Calculated properties

Compound, Symmetry, Case, Theory, Result
Pd6NiAu, P4/mmm, FM spin arrangement, r²SCAN, unit cell dimension a 3.918 Å; unit cell dimension c 7.741 Å; volumetric mass density 12.49 g/cm³; mean nearest-neighbour (NN) spacing 2.705 Å
Fe6Co2PdNi, P4mm, -, mBEEF, total magnetic moment per atom 2.18 μB/atom
Cd3Y4Fe2, P2/m, -, r²SCAN, electronic density of states near the Fermi level (within about 0.2 eV) 0.692 states/eV per atom; spin polarisation of the electronic states near the Fermi level -11.00 %; modulus of rigidity (Hill average) 27.27 GPa; isotropic Young's modulus in the Voigt–Reuss–Hill (VRH) scheme 70.71 GPa; largest local spin magnetic moment μ_spin 2.328 Bohr magnetons; Poisson's ratio (Voigt–Reuss–Hill average) 0.296
Ti2Ag3, P4/nmm, -, PET-OMat-S (machine-learned potential), atomic volume 17.2 Å³ per atom
Mo3Pt5, Pbam, -, BEEF-vdW, heat of formation -0.19 eV atom⁻¹
Ti3NbCu2, P4/mmm, -, PBEsol, electronic density of states near the Fermi level (within about 0.2 eV) 1.467 states/eV per atom
BiAs2Te3, P-3m1, -, SCAN+rVV10, atomic volume 28.2 Å³ per atom
SrAg2GeS4, Pmn21, "(100) in-plane biaxial strain of +3%, no out-of-plane cell relaxation", r²SCAN, hole effective mass (harmonic mean over directions) 0.913 m0; elastic strain energy 9.481 meV/atom; mean in-plane stress σ_∥ (positive = tensile) 2.096 GPa